Simulation summary

At the r²SCAN+rVV10 level, Rb3K2AuBi2 [#166] shows a root mean square atomic displacement (Rb, ∥ c, 298 K) of 0.209 Å, a root mean square atomic displacement (Rb, ⊥ c, 298 K) of 0.185 Å, a root mean square atomic displacement (K, ∥ c, 298 K) of 0.198 Å, a root mean square atomic displacement (K, ⊥ c, 298 K) of 0.173 Å, a root mean square atomic displacement (Au, ∥ c, 298 K) of 0.150 Å and a root mean square atomic displacement (Au, ⊥ c, 298 K) of 0.162 Å.
According to DFT (r2SCAN), Ca3PbH2 [#63] has a root-mean-square displacement of calcium atoms along a at 298 K of 0.125 Å, a u_rms(Ca) along b at 298 K of 0.132 Å, a root mean square atomic displacement (Ca, ∥ c, 298 K) of 0.107 Å, a root-mean-square displacement of lead atoms along a at 298 K of 0.122 Å, a u_rms(Pb) along b at 298 K of 0.122 Å and a root mean square atomic displacement (Pb, ∥ c, 298 K) of 0.091 Å.
According to DFT (r2SCAN), Er3NiGaS7 [#173] has a root mean square atomic displacement (Er, ∥ c, 298 K) of 0.088 Å, a root mean square atomic displacement (Er, ⊥ c, 298 K) of 0.090 Å, a root mean square atomic displacement (Ni, ∥ c, 298 K) of 0.091 Å, a root mean square atomic displacement (Ni, ⊥ c, 298 K) of 0.089 Å, a root mean square atomic displacement (Ga, ∥ c, 298 K) of 0.076 Å and a root mean square atomic displacement (Ga, ⊥ c, 298 K) of 0.091 Å.
According to DFT (r2SCAN), Ca2Hf7O16 [#148] has a root mean square atomic displacement (Ca, ∥ c, 298 K) of 0.078 Å, a root mean square atomic displacement (Ca, ⊥ c, 298 K) of 0.085 Å, a root mean square atomic displacement (Hf, ∥ c, 298 K) of 0.054 Å, a root mean square atomic displacement (Hf, ⊥ c, 298 K) of 0.055 Å, a root mean square atomic displacement (O, ∥ c, 298 K) of 0.074 Å and a root mean square atomic displacement (O, ⊥ c, 298 K) of 0.074 Å.
According to r²SCAN+U, MoPO4 [#63] has a root-mean-square displacement of molybdenum atoms along a at 298 K of 0.060 Å, a u_rms(Mo) along b at 298 K of 0.063 Å, a root mean square atomic displacement (Mo, ∥ c, 298 K) of 0.058 Å, a root-mean-square displacement of phosphorus atoms along a at 298 K of 0.057 Å, a u_rms(P) along b at 298 K of 0.060 Å and a root mean square atomic displacement (P, ∥ c, 298 K) of 0.067 Å.
At the DFT (r2SCAN) level, ZrTi2O6 [#8] shows a root-mean-square displacement of zirconium atoms along a at 298 K of 0.079 Å, a u_rms(Zr) along b at 298 K of 0.086 Å, a root mean square atomic displacement (Zr, ∥ c, 298 K) of 0.061 Å, a root-mean-square displacement of titanium atoms along a at 298 K of 0.062 Å, a u_rms(Ti) along b at 298 K of 0.062 Å and a root mean square atomic displacement (Ti, ∥ c, 298 K) of 0.067 Å.
At the r²SCAN+U level, SrFeP2O7 [P21/c] shows a root-mean-square displacement of strontium atoms along a at 298 K of 0.081 Å, a u_rms(Sr) along b at 298 K of 0.089 Å, a root mean square atomic displacement (Sr, ∥ c, 298 K) of 0.097 Å, a root-mean-square displacement of iron atoms along a at 298 K of 0.085 Å, a u_rms(Fe) along b at 298 K of 0.080 Å and a root mean square atomic displacement (Fe, ∥ c, 298 K) of 0.097 Å.
According to r²SCAN+rVV10, Ba2TeF2 [#139] has a root mean square atomic displacement (Ba, ∥ c, 298 K) of 0.105 Å, a root mean square atomic displacement (Ba, ⊥ c, 298 K) of 0.099 Å, a root mean square atomic displacement (Te, ∥ c, 298 K) of 0.118 Å, a root mean square atomic displacement (Te, ⊥ c, 298 K) of 0.102 Å, a root mean square atomic displacement (F, ∥ c, 298 K) of 0.119 Å and a root mean square atomic displacement (F, ⊥ c, 298 K) of 0.113 Å.
At the DFT (r2SCAN) level, Li4P2S6 [P-3m1] shows a root mean square atomic displacement (Li, ∥ c, 298 K) of 0.155 Å, a root mean square atomic displacement (Li, ⊥ c, 298 K) of 0.163 Å, a root mean square atomic displacement (P, ∥ c, 298 K) of 0.092 Å, a root mean square atomic displacement (P, ⊥ c, 298 K) of 0.082 Å, a root mean square atomic displacement (S, ∥ c, 298 K) of 0.113 Å and a root mean square atomic displacement (S, ⊥ c, 298 K) of 0.097 Å.
According to r²SCAN+rVV10, Ba3GeS5 [#62] has a root-mean-square displacement of barium atoms along a at 298 K of 0.111 Å, a u_rms(Ba) along b at 298 K of 0.103 Å, a root mean square atomic displacement (Ba, ∥ c, 298 K) of 0.119 Å, a root-mean-square displacement of germanium atoms along a at 298 K of 0.094 Å, a u_rms(Ge) along b at 298 K of 0.088 Å and a root mean square atomic displacement (Ge, ∥ c, 298 K) of 0.092 Å.
According to DFT (r2SCAN), PX-phase PbTiO3 has a root mean square atomic displacement (Pb, ∥ c, 298 K) of 0.120 Å, a root mean square atomic displacement (Pb, ⊥ c, 298 K) of 0.095 Å, a root mean square atomic displacement (Ti, ∥ c, 298 K) of 0.061 Å, a root mean square atomic displacement (Ti, ⊥ c, 298 K) of 0.073 Å, a root mean square atomic displacement (O, ∥ c, 298 K) of 0.093 Å and a root mean square atomic displacement (O, ⊥ c, 298 K) of 0.093 Å.
At the DFT (r2SCAN) level, InSbS4 [#74] shows a root-mean-square displacement of indium atoms along a at 298 K of 0.112 Å, a u_rms(In) along b at 298 K of 0.104 Å, a root mean square atomic displacement (In, ∥ c, 298 K) of 0.109 Å, a root-mean-square displacement of antimony atoms along a at 298 K of 0.084 Å, a u_rms(Sb) along b at 298 K of 0.105 Å and a root mean square atomic displacement (Sb, ∥ c, 298 K) of 0.095 Å.
At the r²SCAN+U level, Ti2(SO4)3 [#2] shows a root-mean-square displacement of oxygen atoms along a at 298 K of 0.121 Å, a u_rms(O) along b at 298 K of 0.123 Å and a root mean square atomic displacement (O, ∥ c, 298 K) of 0.127 Å.
At the DFT (r2SCAN) level, MgScCrS4 [Imma] shows a root-mean-square displacement of chromium atoms along a at 298 K of 0.079 Å, a u_rms(Cr) along b at 298 K of 0.084 Å, a root mean square atomic displacement (Cr, ∥ c, 298 K) of 0.082 Å, a root-mean-square displacement of sulfur atoms along a at 298 K of 0.087 Å, a u_rms(S) along b at 298 K of 0.091 Å and a root mean square atomic displacement (S, ∥ c, 298 K) of 0.089 Å.
According to DFT (r2SCAN), Cu3ScO6 [#65] has a root-mean-square displacement of oxygen atoms along a at 298 K of 0.069 Å, a u_rms(O) along b at 298 K of 0.069 Å and a root mean square atomic displacement (O, ∥ c, 298 K) of 0.078 Å.
At the r²SCAN+rVV10 level, CuInSiTe4 [#82] shows a root mean square atomic displacement (Cu, ∥ c, 298 K) of 0.130 Å, a root mean square atomic displacement (Cu, ⊥ c, 298 K) of 0.136 Å, a root mean square atomic displacement (In, ∥ c, 298 K) of 0.125 Å, a root mean square atomic displacement (In, ⊥ c, 298 K) of 0.117 Å, a root mean square atomic displacement (Si, ∥ c, 298 K) of 0.103 Å and a root mean square atomic displacement (Si, ⊥ c, 298 K) of 0.118 Å.
According to r²SCAN+U, perovskite CaMoO3 has a root-mean-square displacement of oxygen atoms along a at 298 K of 0.079 Å, a u_rms(O) along b at 298 K of 0.082 Å and a root mean square atomic displacement (O, ∥ c, 298 K) of 0.080 Å.
According to r²SCAN+rVV10, Tl2BeBr4 [#11] has a root-mean-square displacement of bromine atoms along a at 298 K of 0.173 Å, a u_rms(Br) along b at 298 K of 0.184 Å and a root mean square atomic displacement (Br, ∥ c, 298 K) of 0.161 Å.
At the DFT (r2SCAN) level, Ge(SeO3)2 [#14] shows a root-mean-square displacement of oxygen atoms along a at 298 K of 0.092 Å, a u_rms(O) along b at 298 K of 0.100 Å and a root mean square atomic displacement (O, ∥ c, 298 K) of 0.099 Å.
According to DFT (r2SCAN), Mg2NiH4 [C2/c] has a root-mean-square displacement of hydrogen atoms along a at 298 K of 0.179 Å, a u_rms(H) along b at 298 K of 0.169 Å and a root mean square atomic displacement (H, ∥ c, 298 K) of 0.174 Å.
According to DFT (r2SCAN), BaSrZn2O2Te2 [#156] has a root mean square atomic displacement (O, ∥ c, 298 K) of 0.102 Å, a root mean square atomic displacement (O, ⊥ c, 298 K) of 0.110 Å, a root mean square atomic displacement (Te, ∥ c, 298 K) of 0.098 Å and a root mean square atomic displacement (Te, ⊥ c, 298 K) of 0.102 Å.
According to DFT (r2SCAN), PrBi2O4I [#123] has a root mean square atomic displacement (I, ∥ c, 298 K) of 0.132 Å and a root mean square atomic displacement (I, ⊥ c, 298 K) of 0.116 Å.
According to DFT (r2SCAN), IrBiP [#14] has a root-mean-square displacement of iridium atoms along a at 298 K of 0.055 Å, a u_rms(Ir) along b at 298 K of 0.054 Å, a root mean square atomic displacement (Ir, ∥ c, 298 K) of 0.055 Å, a root-mean-square displacement of bismuth atoms along a at 298 K of 0.062 Å, a u_rms(Bi) along b at 298 K of 0.060 Å and a root mean square atomic displacement (Bi, ∥ c, 298 K) of 0.063 Å.
At the r²SCAN+rVV10 level, Cs2Pt3S4 [Fmmm] shows a root-mean-square displacement of sulfur atoms along a at 298 K of 0.128 Å, a u_rms(S) along b at 298 K of 0.113 Å and a root mean square atomic displacement (S, ∥ c, 298 K) of 0.146 Å.